Simulation summary

According to PET-MAD-S 1.6 (machine-learned potential), hexagonal CdLaAgF$_6$ in P-6, hexagonal has an atomic volume of 13.5 Å3/atom.
According to DFT-PBEsol, triclinic Pd$_2$PtGe$_4$ in P-1, triclinic has an atomic volume of 16.8 Å3/atom.
According to DFT (r2SCAN), Pd5Ag2Cu2Sn3 in Imm2 has an atomic volume of 16.3 Å3/atom.
At the DFT-PBEsol level, tetragonal Cu$_9$Ag in P4/mmm, tetragonal shows an atomic volume of 11.9 Å3/atom.
According to hybrid DFT (HSE06), A15 AlV$_3$ has an atomic volume of 13.5 Å3/atom.
According to hybrid DFT (HSE06), V2RuIrRh8 in C2/m has an atomic volume of 13.4 Å3/atom.
At the DFT-PBEsol level, orthorhombic Ru$_3$Mn in Pmmn, orthorhombic shows an atomic volume of 12.6 Å3/atom.
At the MACE-MPA-0 (machine-learned potential) level, tetragonal Sn$_2$BeMgAs$_4$ in I-4, tetragonal shows an atomic volume of 25.4 Å3/atom.
According to DFT (r2SCAN), monoclinic ordered SrS$_{0.25}$Se$_{0.75}$ in P2/c, monoclinic has an atomic volume of 30.0 Å3/atom.
According to SevenNet-0 (machine-learned potential), orthorhombic Co$_4$Nb$_2$ZrGe$_4$ in Immm, orthorhombic has an atomic volume of 14.5 Å3/atom.
At the SOGGA11 level, tetragonal Pt$_4$IrCo$_3$Si$_4$ in I-42m, tetragonal shows an atomic volume of 13.5 Å3/atom.
At the hybrid DFT (HSE06) level, rhombohedral ordered LuMo$_{0.5}$W$_{0.5}$N$_3$ in R3, rhombohedral shows an atomic volume of 12.1 Å3/atom.
According to rSCAN, Al2TeSSe in Cc has an atomic volume of 28.7 Å3/atom.
According to DFT-PBEsol, tetragonal Pt$_2$LaMg$_2$ in I4/mmm, tetragonal has an atomic volume of 20.7 Å3/atom.
At the PET-MAD-S 1.6 (machine-learned potential) level, ThCr2Si2-type Rh$_2$BaAs$_2$ shows an atomic volume of 21.5 Å3/atom.
According to DFT (r2SCAN), Nb2CoNi3 in P63/mmc (remark: doubtful) has an atomic volume of 12.8 Å3/atom.
According to DFT (r2SCAN), Y3CuPd3Ga4 in Imm2 has an atomic volume of 18.7 Å3/atom.
At the r²SCAN+D3(BJ) level, monoclinic ordered GaTe$_{0.5}$Se$_{0.5}$ in C2/m, monoclinic shows an atomic volume of 27.7 Å3/atom.
According to vdW-DF2, monoclinic Zr$_2$LaKO$_6$ in C2/m, monoclinic has an atomic volume of 20.1 Å3/atom.
According to hybrid DFT (HSE06), Pb2Cd2SnSe5 in R-3m has an atomic volume of 26.3 Å3/atom.
At the DFT-PBEsol level, cubic NiIrTiSc in F-43m, cubic shows an atomic volume of 14.8 Å3/atom.
According to DFT-PBEsol, monoclinic ordered AgGaS$_{0.5}$Se$_{1.5}$ in C2, monoclinic has an atomic volume of 23.3 Å3/atom.
According to rVV10, monoclinic CuAgS$_6$ in C2/m, monoclinic has an atomic volume of 21.7 Å3/atom.
At the r²SCAN+D3(BJ) level, tetragonal Ti$_3$Te$_2$ in I4/mmm, tetragonal shows an atomic volume of 21.6 Å3/atom.